Simulation summary

r2SCAN-D4//ωB97X-D3(BJ) gives the product complex of the gas-phase reaction Mo(N(CH3)2)4 + Si(OH)(NH2)3 → Mo(OSi(NH2)3)(N(CH3)2)3 + HN(CH3)2 (singlet; second reactant: a molecular model of a silanol on nitride; surface modeled: silicon nitride) (remark: not checked against measurements; spin-contaminated) an enthalpy change from the free reactants at 298 K of -70.9 kJ/mol.

ωB97M-V//ωB97X-D3(BJ) gives the reactant complex of the gas-phase abstraction Si(CH3)3(N(CH3)2) + Cl → Si(CH2)(CH3)2(N(CH3)2) + HCl (doublet) (remark: not checked against measurements) an enthalpy change from the free reactants at 298 K of -96.3 kJ/mol.

PBE0-D3(BJ)//ωB97X-D3(BJ) gives the reactant complex of the gas-phase ligand exchange InF3 + Si(CH3)3(N(CH3)2) → In(N(CH3)2)F2 + SiF(CH3)3 (singlet) (remark: not checked against measurements) an enthalpy change from the free reactants at 298 K of -158.2 kJ/mol.

r2SCAN-D4//ωB97X-D3(BJ) gives the product complex of the gas-phase ligand exchange SiBr4 + AlI3 → SiBr3I + AlBrI2 (singlet) (remark: not checked against measurements) an enthalpy change from the free reactants at 298 K of -23.8 kJ/mol.

r2SCAN-D4//ωB97X-D3(BJ) gives the product complex of the gas-phase abstraction Ru(EtCp)(dmpd) + F → Ru(cyclo[C(CHCH3)CHCHCHCH])(dmpd) + HF (doublet; dmpd: 2,4-dimethylpentadienyl) (remark: not checked against measurements) an enthalpy change from the free reactants at 298 K of -246.6 kJ/mol.

ωB97M-V//ωB97X-D3(BJ) predicts that the encounter complex for gas-phase conversion of Sn(C₂H₅)₂(CH₃)₂ and Zn(C₂H₅)₂ into Sn(C₂H₅)₃(CH₃) and Zn(C₂H₅)(CH₃) by ligand exchange (singlet) (remark: not checked against measurements) has an enthalpy change from the free reactants at 298 K of -16.5 kJ/mol.

ωB97M-V//ωB97X-D3(BJ) predicts that the encounter complex in the gas-phase protolytic reaction of Si(CH₃)₄ with HI yielding SiI(CH₃)₃ and CH₄ (singlet) (remark: not checked against measurements) has an enthalpy change from the free reactants at 298 K of -1.7 kJ/mol.

PBE0-D3(BJ)//ωB97X-D3(BJ) predicts that the product complex of the vapor-phase ligand redistribution HfH₃Cl + SiH₄ → HfH₄ + SiH₃Cl (singlet) (remark: not checked against measurements) has an enthalpy change from the free reactants at 298 K of 79.6 kJ/mol.

PW6B95-D3(BJ)//ωB97X-D3(BJ) predicts that the reactant complex of the gas-phase oxidative addition IrCp + H2O → IrHCp(OH) (triplet) (remark: not checked against measurements; strong spin-orbit coupling is left out) has an enthalpy change from the free reactants at 298 K of -87.9 kJ/mol.

PW6B95-D3(BJ)//ωB97X-D3(BJ) predicts that the product complex of the gas-phase ligand exchange TaH3I2 + SiH4 → TaH4I + SiH3I (singlet) (remark: not checked against measurements) has an enthalpy change from the free reactants at 298 K of 27.3 kJ/mol.

ωB97M-V//ωB97X-D3(BJ) predicts that the product complex (PC) for the abstraction Zn(CH₃)₂(g) + NH₂(g) → Zn(CH₂)(CH₃)(g) + NH₃(g) (doublet) (remark: not checked against measurements) has an enthalpy change from the free reactants at 298 K of -61.7 kJ/mol.

ωB97M-V//ωB97X-D3(BJ) gives an intermediate of the gas-phase ligand exchange Sc(N(CH3)2)3 + AlCl3 → Sc(N(CH3)2)2Cl + Al(N(CH3)2)Cl2 (singlet, with both the old and the new bonds) (remark: not checked against measurements) an enthalpy change from the free reactants at 298 K of -273.1 kJ/mol.

ωB97M-V//ωB97X-D3(BJ) gives the product complex of the gas-phase abstraction Ru(EtCp)2 + F → Ru(cyclo[C(CH2CH2)CHCHCHCH])(EtCp) + HF (doublet) (remark: not checked against measurements) an enthalpy change from the free reactants at 298 K of -170.7 kJ/mol.

r2SCAN-D4//ωB97X-D3(BJ) gives the product complex of the gas-phase ligand exchange Hf(N(CH3)2)4 + Al(CH3)3 → Hf(N(CH3)2)3(CH3) + Al(N(CH3)2)(CH3)2 (singlet) (remark: not checked against measurements) an enthalpy change from the free reactants at 298 K of -156.1 kJ/mol.

ωB97M-V//ωB97X-D3(BJ) predicts that the reactant complex of the gas-phase protolysis MoCl4 + CH3SH → Mo(CH3S)Cl3 + HCl (triplet) (remark: not checked against measurements) has an enthalpy change from the free reactants at 298 K of -72.2 kJ/mol.

PW6B95-D3(BJ)//ωB97X-D3(BJ) gives the product complex of the vapor-phase ligand redistribution MoCl₅ + In(CH₃)₃ → Mo(CH₃)Cl₄ + In(CH₃)₂Cl (doublet) (remark: not checked against measurements) an enthalpy change from the free reactants at 298 K of -160.2 kJ/mol.